DFT results

Within r2SCAN, lutetium on the zirconium site (site 1 of 2) in a sheet of HfZr2TaS8 (1 in 4) is found to have a substitution energy of -0.78 eV.
Zirconium on the hafnium site in HfCoSi (space group F-43m) (1 in 8) was studied in PET-OMat-S (machine-learned potential), where its substitution energy equals -0.02 eV.
Within PBE+D3(BJ), bismuth on the tungsten site (next to 6 Se) in ordered WSe1.5Te0.5 (space group P3m1) (1 in 8) is found to have a substitution energy of 4.24 eV.
Hf substituting for Nb in TaNbAsP (space group Pc) (1 in 8) was studied in PET-OMat-S+D3(BJ) (machine-learned potential), where its substitution energy equals -0.45 eV.